Relaxed structures from a DFT study of Zr on Al's site next to interstitial H in Al2O3 (R-3c)

They can include metastable forms, forms that only their symmetry keeps from distorting, and reference structures, such as a clean host or a free molecule. Many lattices were held, and may come from another functional. Learned potentials proposed many of the starting structures, and made any amorphous part.

A supercell with the defect (75 Al, 1 H, 114 O and 1 Zr atoms, charge -1, net moment 1 μB), relaxed in HSE06:
191
Lattice="4.7596 10.9917 -4.3321 7.1393 -9.6178 -4.3321 -11.8989 -1.374 -4.3321" pbc="T T T"
Al 0.004 -0.004 -11.061
Al 0.011 -2.748 -10.577
Al -2.373 1.37 -10.589
Al 2.374 1.365 -10.577
O -3.103 -2.864 -9.75
O -0.917 4.115 -9.751
O -3.093 -5.39 -9.749
O -0.923 -4.122 -9.745
O 1.654 -2.858 -9.726
O -0.726 -1.265 -9.743
O 4.027 -1.261 -9.727
O -3.287 -0.002 -9.744
O 1.458 -0.003 -9.727
O 6.214 0.003 -9.744
O -0.73 1.259 -9.744
O 4.028 1.262 -9.745
O -3.1 2.85 -9.739
O 1.652 2.861 -9.746
O -3.096 5.365 -9.731
Al -4.729 -5.52 -8.908
Al 0.002 -5.497 -8.907
Al -2.369 -1.383 -8.906
Al 7.138 -1.372 -8.908
Al -4.752 2.744 -8.903
Al -0.001 2.746 -8.907
Al 4.748 2.745 -8.91
Al -2.366 6.866 -8.885
Al 2.38 -1.374 -8.826
Al -4.763 -8.251 -8.421
Al -2.375 -4.126 -8.425
Al 2.377 -4.116 -8.413
Al -4.713 0.014 -8.424
Al 0.006 -0.001 -8.412
Al 4.756 -0.003 -8.415
Al 9.517 0 -8.423
Al -2.379 4.121 -8.424
Al 2.373 4.124 -8.428
Al -4.758 8.239 -8.418
O -3.844 -9.604 -7.553
O -6.411 -8.363 -7.58
O -1.65 -8.357 -7.578
O -4.016 -6.77 -7.587
O 0.721 -6.762 -7.58
O -6.177 -5.528 -7.591
O -1.464 -5.504 -7.584
O 3.298 -5.5 -7.587
O 0.712 -4.251 -7.597
O -4.022 -4.239 -7.58
O 5.496 -4.231 -7.598
O -6.417 -2.64 -7.574
O -1.652 -2.642 -7.593
O 3.106 -2.645 -7.565
O 7.879 -2.638 -7.584
O -3.826 -1.384 -7.585
O 0.917 -1.366 -7.561
O 5.705 -1.379 -7.597
O 10.44 -1.373 -7.576
O -6.307 -0.068 -7.566
O -1.653 -0.106 -7.585
O 3.119 -0.11 -7.565
O 7.875 -0.116 -7.579
O -4.01 1.503 -7.584
O 0.722 1.511 -7.6
O 5.496 1.486 -7.588
O 10.252 1.484 -7.576
O 8.066 2.726 -7.584
O -6.209 2.752 -7.581
O -1.458 2.756 -7.579
O 3.298 2.755 -7.6
O -4.031 4.016 -7.578
O 0.725 4.02 -7.586
O 5.477 4.004 -7.586
O -6.42 5.596 -7.553
O -1.651 5.605 -7.578
O 3.1 5.602 -7.579
O -3.831 6.871 -7.562
O 0.907 6.863 -7.586
O -6.411 8.124 -7.562
O -4.039 9.733 -7.563
O -1.632 8.128 -7.548
Al 0 -2.749 -6.757
Al 4.76 -2.747 -6.767
Al 2.38 1.378 -6.767
Al -7.141 -6.88 -6.745
Al -2.377 -6.877 -6.739
Al 2.37 -6.867 -6.739
Al -4.759 -2.755 -6.737
Al 9.526 -2.745 -6.738
Al -7.129 1.378 -6.748
Al -2.372 1.381 -6.737
Al 7.143 1.366 -6.739
Al -4.759 5.501 -6.728
Al -0.006 5.498 -6.739
Al 4.752 5.497 -6.739
Al -2.385 9.615 -6.73
Al 2.372 -9.62 -6.257
Al -4.76 -5.505 -6.263
Al -0.01 -5.494 -6.261
Al 4.766 -5.508 -6.272
Al -2.389 -1.373 -6.266
Al 7.148 -1.383 -6.264
Al -9.509 2.747 -6.264
Al -4.759 2.755 -6.257
Al 0.005 2.756 -6.262
Al 4.768 2.76 -6.272
Al 2.373 6.877 -6.263
Al -7.1 -1.33 -6.236
Al 7.152 6.819 -6.247
Al -2.384 6.879 -6.244
Al 2.377 -1.369 -6.045
O 4.053 -4.033 -5.458
O 1.396 -2.87 -5.472
O 4.166 -1.482 -5.466
O 1.575 0.237 -5.476
O 3.85 1.402 -5.462
O 4.013 -9.73 -5.404
O 1.642 -8.141 -5.413
O 6.393 -8.117 -5.408
O -0.926 -6.87 -5.42
O 3.835 -6.882 -5.426
O -3.117 -5.616 -5.417
O 1.645 -5.634 -5.42
O 6.418 -5.615 -5.421
O -5.483 -4.016 -5.414
O -0.771 -4.03 -5.418
O 6.263 -2.778 -5.422
O -3.31 -2.749 -5.419
O -5.467 -1.479 -5.408
O -0.752 -1.488 -5.449
O -7.86 0.134 -5.398
O -3.12 0.121 -5.427
O 6.441 0.117 -5.42
O -10.438 1.376 -5.415
O -5.677 1.386 -5.407
O -0.943 1.395 -5.419
O -7.863 2.643 -5.42
O -3.114 2.649 -5.412
O 6.425 2.641 -5.427
O 1.656 2.689 -5.423
O -5.485 4.234 -5.413
O -0.727 4.238 -5.42
O 4.036 4.243 -5.421
O -3.301 5.499 -5.412
O 1.455 5.51 -5.417
O 6.214 5.478 -5.408
O -0.728 6.756 -5.412
O 4.024 6.758 -5.414
O 1.639 8.355 -5.418
O 3.805 9.619 -5.392
O -7.971 -2.706 -5.321
O -10.332 -1.445 -5.337
O 6.398 8.275 -5.343
Al 4.75 -8.247 -4.57
Al 2.4 -4.172 -4.585
Al -2.406 -4.13 -4.574
Al -9.526 0.006 -4.555
Al -4.758 0.009 -4.57
Al -0.055 0.012 -4.573
Al 4.803 0.05 -4.588
Al -2.377 4.135 -4.577
Al 2.388 4.153 -4.576
Al 4.748 8.237 -4.555
H 2.353 -1.357 -4.361
Al 2.37 -6.909 -4.093
Al -0.041 -2.778 -4.114
Al 4.83 -2.787 -4.139
Al -4.763 -2.743 -4.086
Al -7.141 1.375 -4.092
Al -2.414 1.406 -4.093
Al 2.371 1.432 -4.133
Al 0.005 5.501 -4.095
Al 4.767 5.499 -4.089
O 3.257 -3.129 -3.287
O -1.695 -2.878 -3.255
O 0.4 -1.245 -3.252
O 3.485 0.27 -3.285
O -4.057 1.272 -3.253
O -1.651 2.876 -3.254
O 3.115 2.902 -3.26
O 3.113 5.399 -3.255
O 3.099 -5.485 -3.235
O 0.923 -4.132 -3.245
O -4.038 -1.257 -3.247
O -6.223 -0.003 -3.247
O -1.553 0.067 -3.231
O 0.72 1.271 -3.248
O 0.924 4.132 -3.247
Zr 2.402 -1.359 -2.596
Al -2.389 -1.367 -2.413
Al 0.004 2.756 -2.407
Al -0.061 0.018 -1.915
